Computed values

monoclinic Cu2 Y5 (C2/c) by r²SCAN -> mean Bader basin volume (Y) 22.8 Å³, mean Bader basin volume (Cu) 36.2 Å³
orthorhombic B12 C2 Ca1 (Imma) by r2SCAN with spin–orbit coupling -> r2SCAN gap with the coupling 1.63 eV
orthorhombic Co7 Fe1 (Immm) by r²SCAN -> field gradient Vzz (Fe) -1.06 ×10²¹ V/m², field gradient's asymmetry (Fe) 0.91
tetragonal Cu2 Mn1 Ni1 (P4/mmm) by r²SCAN -> unscreened plasma energy of free electrons 5.80 eV, least unscreened plasma energy over polarisations 5.73 eV, lowest plasmon 11.31 eV, plasmonic quality −ε1/ε2 at 633 nm 0.34, sunlight absorbed by an opaque piece 35 %, daylight through a 10 nm film 21 %
tetragonal Ag1 In2 Li1 Se4 (I-4) by r2SCAN+rVV10 -> nearest neighbours (Li–Se) 2.53 Å, nearest neighbours (In–Se) 2.59 Å, nearest neighbours (Ag–Se) 2.64 Å
tetragonal Br2 Cs1 K2 O1 Rb1 (I4mm) by r2SCAN+rVV10 shifted to the HSE06 gap -> refractive index at 589 nm (across c) 1.66, refractive index at 589 nm (along c) 1.77
La2U2O7 (Fd-3m) by r2SCAN+U -> sizes of spin moments (with spin-orbit coupling, U) 1.54 μB, net spin moment (with spin-orbit coupling) 3.80 μB per formula unit
monoclinic Cu1 Ga3 Ir1 (C2/m) by r²SCAN -> mean Bader charge (Ir) -1.20 e, mean Bader charge (Cu) -0.23 e, mean Bader charge (Ga) 0.48 e
monoclinic Au8 Ge2 In1 (C2/m) by r²SCAN -> interband ε2 (0.5 eV) 134, interband ε2 (0.75 eV) 90, interband ε2 (1 eV) 69, interband ε2 (1.25 eV) 51, interband ε2 (1.5 eV) 35, interband ε2 (2 eV) 21
hexagonal Cu2 Ni12 Si7 (P-6) by r²SCAN -> volume 10.9 Å³/atom
monoclinic Co2 Cu1 Y4 (Cm) by r²SCAN -> formation energy -0.04 eV/atom
monoclinic Ni1 Pu1 Rb1 Se3 (P21/m) by HSE06 -> computed band gap 0.00 eV
triclinic C16H13N3O2 (P-1) by r2SCAN+rVV10 -> computed least direct gap 1.87 eV
rhombohedral Bi2 Fe1 Na1 O6 (R3) by r2SCAN+U shifted to the HSE06 gap -> computed onset above band gap 0.17 eV, onset of direct absorption at 10 per μm 2.40 eV, direct absorption at 589 nm 4.5 per μm, efficiency of an ideal solar cell 0.5 μm thick by direct absorption 24.2 %
cubic Eu1 Hg1 K1 Sb1 (F-43m) by r2SCAN+rVV10 shifted to the HSE06 gap -> direct absorption at 589 nm 13 per μm, efficiency of an ideal solar cell 0.5 μm thick by direct absorption 24.8 %
orthorhombic Fe10 Sc1 Y1 (Pmmm) by r²SCAN -> field gradient Vzz (Y) 7.33 ×10²¹ V/m², field gradient's asymmetry (Y) 0.04, field gradient Vzz (Sc) 4.02 ×10²¹ V/m², field gradient's asymmetry (Sc) 0.06, quadrupole coupling size (Sc) 21.4 MHz, highest NQR line (Sc) 4.58 MHz